Calculated properties

PBEsol run on AlN3ScY in P3m1, substitutional lead impurity at the yttrium site (Pb_{Y}), on 1 of 4 sublattice sites (remark: doubtful: the moment doesn't fit the electron count, so bands are partly filled on this k-mesh) finished: net spin magnetization integrated over the cell = 0.554 μB, maximum atom-resolved spin moment = 0.098 μB
rev-vdW-DF2 run on AlN4ScY2 in R-3m, substitutional carbon impurity at the nitrogen site (C_{N}) (next to 3 Al and 3 Y), on 1 of 16 sublattice sites finished: net spin magnetization integrated over the cell = 0.926 μB, maximum atom-resolved spin moment = 0.256 μB
PBEsol run on Bi2InSbS2Te4, Mg substituting for Bi (site 2 of 2) in a sheet, 1 in 4 (remark: doubtful: the moment doesn't fit the electron count, so bands are partly filled on this k-mesh) finished: net spin magnetization integrated over the cell = 0.739 μB, maximum atom-resolved spin moment = 0.069 μB
LDA run on Al3B2GaP6 in Cm, substitutional nickel impurity at the aluminum site (Ni_{Al}) (site 2 of 3), on 1 of 9 sublattice sites (remark: doubtful) finished: net spin magnetization integrated over the cell = 0.356 μB, maximum atom-resolved spin moment = 0.134 μB
PBE+D3(BJ) run on Se2Si in P2_1/c, substitutional chlorine impurity at the selenium site (Cl_{Se}) (site 1 of 4), Cl doping level: 3.12% finished: net spin magnetization integrated over the cell = 1.001 μB, maximum atom-resolved spin moment = 0.227 μB
PBE run on GeO4Ti in P-42_1m, substitutional niobium impurity at the titanium site (Nb_{Ti}), on 1 of 4 sublattice sites finished: net spin magnetization integrated over the cell = 0.969 μB, maximum atom-resolved spin moment = 0.188 μB
r2SCAN run on Al3As5GaIn in R3m, substitutional zinc impurity at the indium site (Zn_{In}), on 1 of 4 sublattice sites (remark: doubtful: the moment doesn't fit the electron count, so bands are partly filled on this k-mesh) finished: net spin magnetization integrated over the cell = 0.556 μB, maximum atom-resolved spin moment = 0.057 μB
LDA run on Ti2N2O in Cmc21, neutral N interstitial, 30-atom cell finished: net spin magnetization integrated over the cell = 1 μB, maximum atom-resolved spin moment = 0.206 μB
HSEsol run on Mg3O4Zn in Pm-3m, substitutional silver impurity at the zinc site (Ag_{Zn}), on 1 of 4 sublattice sites (remark: doubtful) finished: net spin magnetization integrated over the cell = 0.000 μB, maximum atom-resolved spin moment = 0.000 μB
r2SCAN run on rutile F2Mg in P4_2/mnm, neutral hydrogen interstitial defect (H_{i}), 24-site supercell finished: net spin magnetization integrated over the cell = 1 μB, maximum atom-resolved spin moment = 0.629 μB
PBE run on cubic SrZrO3 in Pm-3m, N substituting for O, 4.17% N finished: net spin magnetization integrated over the cell = 1 μB, maximum atom-resolved spin moment = 0.465 μB
r2SCAN+D3(BJ)-ATM run on ferroelectric orthorhombic O2Zr, substitutional nitrogen impurity at the oxygen site (N_{O}) (3-fold site), on 1 of 16 sublattice sites finished: net spin magnetization integrated over the cell = 1 μB, maximum atom-resolved spin moment = 0.649 μB
r2SCAN+rVV10 run on Al3BN4 in Cmc2_1, substitutional iron impurity at the aluminum site (Fe_{Al}) (site 2 of 2), on 1 of 18 sublattice sites finished: net spin magnetization integrated over the cell = 5 μB, maximum atom-resolved spin moment = 3.466 μB
r2SCAN+D3(BJ) run on Mo2S2SeTe in P3m1, neutral molybdenum vacancy (V_{Mo}) (next to 3 S and 3 Se), 24-site supercell (remark: doubtful) finished: net spin magnetization integrated over the cell = 0.443 μB, maximum atom-resolved spin moment = 0.218 μB
PBE run on Ta2O5 in Cmmm, Ti substituting for Ta, 1 in 8 (remark: doubtful) finished: net spin magnetization integrated over the cell = 0.000 μB, maximum atom-resolved spin moment = 0.000 μB
PBEsol run on As2Ga3InP2 in Pmm2, neutral phosphorus vacancy (V_{P}) (next to 2 Ga and 2 In), in-plane biaxial strain of +1%, (001)-oriented ({001} in the tetragonal setting), supercell size 32 atoms (remark: doubtful) finished: net spin magnetization integrated over the cell = 0.292 μB, maximum atom-resolved spin moment = 0.034 μB
optB88-vdW run on O5PSb in C2/c, substitutional fluorine impurity at the oxygen site (F_{O}) (site 3 of 3), on 1 of 20 sublattice sites finished: net spin magnetization integrated over the cell = 0.969 μB, maximum atom-resolved spin moment = 0.261 μB
r2SCAN+rVV10 run on MnSb2Se4 in P-1, neutral interstitial antimony (Sb_{i}), 28-site supercell (remark: not the ground state) finished: net spin magnetization integrated over the cell = 19 μB, maximum atom-resolved spin moment = 4.345 μB
r2SCAN run on α-Ge3N4, substitutional aluminum impurity at the germanium site (Al_{Ge}) (site 2 of 2), on 1 of 12 sublattice sites (remark: doubtful) finished: net spin magnetization integrated over the cell = 0.500 μB, maximum atom-resolved spin moment = 0.178 μB
PBE run on alpha-Si3N4 in P31c, Al substituting for Si (site 2 of 2), 1 in 12 (remark: doubtful) finished: net spin magnetization integrated over the cell = 0.487 μB, maximum atom-resolved spin moment = 0.060 μB
PBE run on xenotime-type AsLuO4, neutral lutetium vacancy (V_{Lu}), 48-site supercell finished: net spin magnetization integrated over the cell = 3 μB, maximum atom-resolved spin moment = 0.281 μB
LDA run on Al3InO6 in R3, substitutional mercury impurity at the aluminum site (Hg_{Al}) (site 2 of 3), on 1 of 12 sublattice sites finished: net spin magnetization integrated over the cell = 1 μB, maximum atom-resolved spin moment = 0.153 μB
PBE+D3(BJ) run on AgIO4 in I-42m, substitutional sulfur impurity at the iodine site (S_{I}), on 1 of 4 sublattice sites (remark: doubtful) finished: net spin magnetization integrated over the cell = 0.999 μB, maximum atom-resolved spin moment = 0.136 μB
r2SCAN run on Al2BiIn2P3 in Pm, substitutional germanium impurity at the bismuth site (Ge_{Bi}), on 1 of 4 sublattice sites (remark: doubtful) finished: net spin magnetization integrated over the cell = 0.333 μB, maximum atom-resolved spin moment = 0.031 μB
PBE+D3(BJ) run on GeSSe3Sn in P3m1, substitutional phosphorus impurity at the selenium site (P_{Se}) (site 3 of 3), on 1 of 12 sublattice sites (remark: doubtful) finished: net spin magnetization integrated over the cell = 0.187 μB, maximum atom-resolved spin moment = 0.040 μB
PBEsol run on Hf3O8Zr in Amm2, substitutional niobium impurity at the hafnium site (Nb_{Hf}) (site 1 of 2), on 1 of 6 sublattice sites finished: net spin magnetization integrated over the cell = 0.999 μB, maximum atom-resolved spin moment = 0.725 μB
r2SCAN run on periclase (MgO), substitutional fluorine impurity at the oxygen site (F_{O}), F doping level: 6.25% (remark: doubtful) finished: net spin magnetization integrated over the cell = 0.343 μB, maximum atom-resolved spin moment = 0.007 μB
r2SCAN run on rock-salt MgS in Fm-3m, neutral Mg interstitial, 54-atom cell (remark: doubtful: the moment doesn't fit the electron count, so bands are partly filled on this k-mesh) finished: net spin magnetization integrated over the cell = 1.25 μB, maximum atom-resolved spin moment = 0.048 μB
PBEsol run on anhydrite (CaSO4) in Cmcm, In substituting for Ca, 1 in 8 finished: net spin magnetization integrated over the cell = 1 μB, maximum atom-resolved spin moment = 0.268 μB
PBE run on AuO2Y in P6_3/mmc, substitutional nitrogen impurity at the oxygen site (N_{O}), doped at 1 in 16, biaxially strained by -1.5% in the (0001) plane finished: net spin magnetization integrated over the cell = 1.001 μB, maximum atom-resolved spin moment = 0.342 μB
vdW-DF run on high-pressure rhombohedral ClKO3, neutral chlorine vacancy (V_{Cl}), 45-site supercell finished: net spin magnetization integrated over the cell = 1 μB, maximum atom-resolved spin moment = 0.377 μB
PBE run on NbO8Sc2Ta in P2, substitutional cadmium impurity at the scandium site (Cd_{Sc}) (site 1 of 2), on 1 of 4 sublattice sites finished: net spin magnetization integrated over the cell = 1 μB, maximum atom-resolved spin moment = 0.200 μB